DFT results

## MgRuPdIn (F-43m), -0.8% (111) biaxial strain
r2SCAN meta-GGA results
cell volume per atom: 16 Å^3/atom